Computed values

1. Ca₂NiSi₃ [#20]: DFT (r2SCAN) net spin moment 0.00 Bohr magnetons per atom
2. GaSiTe [P63mc]: hybrid DFT (HSE06) theoretical energy gap 1.27 eV
3. SrSc₂S₄ [#63]: r²SCAN+rVV10 net spin moment 0.00 Bohr magnetons per atom
4. Cu₂₄Al₇Sb [#221], dilute-limit Sb incorporation: DFT (LDA) solution energy E_sol of the solute 0.87 eV, dissolution energy per dopant atom at saturation 0.87 eV, impurity relaxation volume Ω_rel 8.1 Å^3, binding energy of the impurity-vacancy pair 0.35 eV
5. Li₂(NH₃)₂AsH [#1]: vdW-DF3-opt2 atomic volume 10.4 Å³/atom
6. yttrium molybdate [#15]: PBE0 Eg^PBE0 5.40 eV [observed: Y2Mo3O12 (phase not stated): optical gap 4.1 eV (undoped, sol-gel sample, absorbs water, optical absorption)]
7. ordered In₂Te₀.₅Se₂.₅ [#1]: DFT (r2SCAN) G 13 GPa, modulus of elasticity in tension 32 GPa
8. MgPt₂Ga₂ [#164]: hybrid DFT (HSE06) volumetric mass density 10.85 g/cm3, energy above the convex hull of competing phases 7 meV per atom
9. (202̄3) Rb₂Na surface [#194]: r²SCAN+rVV10 vacuum work function 2.16 eV
10. Y₉Al [#65]: DFT (r2SCAN) volumetric mass density 4.36 g/cm3, energy above the convex hull of competing phases 42 meV per atom, cohesive energy per atom 4.13 eV per atom, density of states at the Fermi level 1.10 per eV per atom
11. NaAuIn3Sn [Cmcm]: DFT (r2SCAN) net spin moment 0.00 Bohr magnetons per atom
12. LiMg₄S₄Cl [#139]: r²SCAN+rVV10 volumetric mass density 2.58 g/cm3, energy above the convex hull of competing phases 19 meV per atom, cohesive energy per atom 4.01 eV per atom